Computed values

We ran ωB97X-D3(BJ) on the transition state for the gas-phase protolysis reaction SiH(CH$_{3}$)(OCH$_{3}$)$_{2}$ + CH$_{3}$OH → SiH(OCH$_{3}$)$_{3}$ + CH$_{4}$ (on the singlet potential energy surface) and found that its length of the forming H–C bond is 1.44 Å and its Mayer bond index for the forming H-C bond is 0.37. We ran ωB97X-D3(BJ) on the transition state for the gas-phase protolysis reaction Al(C$_{2}$H$_{5}$)$_{3}$ + CH$_{3}$SH → Al(C$_{2}$H$_{5}$)$_{2}$(CH$_{3}$S) + C$_{2}$H$_{6}$ (on the singlet potential energy surface) and found that its length of the forming H–C bond is 1.57 Å and its Mayer bond index for the forming H-C bond is 0.23. When the transition state of the gas-phase reaction Ru(C2H5)Cp(CO)2 + Si(NH2)(OSiH3)3 → Ru(NHSi(OSiH3)3)Cp(CO)2 + C2H6 (singlet path, step 3 of 3; second reactant: a molecular model of an amino group on oxide; surface modeled: silicon oxynitride) is calculated with ωB97X-D3(BJ), the d(H–C) for the bond formed by the reaction is 1.10 Å and the Mayer bond order (MBO) of the H–C bond created during the reaction is 0.96. We ran ωB97X-D3(BJ) on the transition state of the gas-phase silylation Ni(EtCp)2 + SiH4 → Ni(EtCp)(SiH3) + EtCpH (triplet path; EtCpH: 1-ethylcyclopentadiene) and found that its length of the forming H–C bond is 1.47 Å and its Mayer bond index for the forming H-C bond is 0.43. When the transition state of the gas-phase protolysis Rh(cod)Cp + PH3 → Rh(PH2)(cod) + CpH (singlet path; cod: 1,5-cyclooctadiene) is calculated with ωB97X-D3(BJ), the length of the forming H–C bond is 1.36 Å and the Mayer bond index for the forming H-C bond is 0.46. We ran ωB97X-D3(BJ) on the product complex of the gas-phase protolysis Mo(CH2CHCH2)Cp(CO)2 + CH3CH(CH3)OH → Mo(CH3CH(CH3)O)Cp(CO)2 + CH3CHCH2 (multiplicity = 1) and found that its d(H–C) for the bond formed by the reaction is 1.10 Å and its Mayer bond order (MBO) of the H–C bond created during the reaction is 0.96. We ran ωB97X-D3(BJ) on the prereaction complex for gas-phase formation of Al(CH$_{3}$S)(CH$_{3}$)$_{2}$ and CH$_{4}$ from Al(CH$_{3}$)$_{3}$ and CH$_{3}$SH by protonolysis (multiplicity = 1) and found that its d(H–C) for the bond formed by the reaction is 3.26 Å and its Mayer bond order (MBO) of the H–C bond created during the reaction is 0.00. We ran ωB97X-D3(BJ) on the product complex of the gas-phase silylation Rh(EtCp)(cod) + SiH4 → Rh(SiH3)(cod) + EtCpH (singlet; EtCpH: 1-ethylcyclopentadiene, cod: 1,5-cyclooctadiene) and found that its d(H–C) for the bond formed by the reaction is 1.09 Å and its Mayer bond order (MBO) of the H–C bond created during the reaction is 0.94. When the gas-phase reaction CoCp2 + C6H5OH → Co(OC6H5)Cp + CpH (second reactant: a molecular model of a phenolic hydroxyl; surface modeled: an oxidised carbon mask, or a resist) is calculated with ωB97X-D3(BJ), the r(H–C) for the bond formed in the second product is 1.11 Å and the Mayer bond order of the second product's new hydrogen–carbon bond is 0.92. We ran ωB97X-D3(BJ) on the transition state of the gas-phase silylation Sc(Me-amd)Cp2 + SiH4 → Sc(Me-amd)(SiH3)Cp + CpH (singlet path; Me-amd: N,N'-dimethylacetamidinate) and found that its length of the forming H–C bond is 1.22 Å and its Mayer bond index for the forming H-C bond is 0.64. We ran ωB97X-D3(BJ) on the gas-phase silylation NiCp(NO) + SiH4 → Ni(SiH3)(NO) + CpH and found that its r(H–C) for the bond formed in the second product is 1.11 Å and its Mayer bond order of the second product's new hydrogen–carbon bond is 0.92. We ran ωB97X-D3(BJ) on the transition state of the gas-phase protolysis Sc(MeCp)3 + N2H4 → Sc(NH2NH)(MeCp)2 + MeCpH (singlet path; MeCpH: 1-methylcyclopentadiene) and found that its length of the forming H–C bond is 1.37 Å and its Mayer bond index for the forming H-C bond is 0.53.